Calculated properties

La4PtN2Te2 (space group C2/m) was studied in r2SCAN+rVV10, where its mean Bader charge (La) equals 1.76 e, its mean Bader charge (Pt) equals -1.25 e, its mean Bader charge (N) equals -1.66 e and its mean Bader charge (Te) equals -1.23 e.
manganese tungsten selenide (Mn2WSe4) (space group P1) was studied in r2SCAN meta-GGA, where its volume equals 22 Å³ per atom.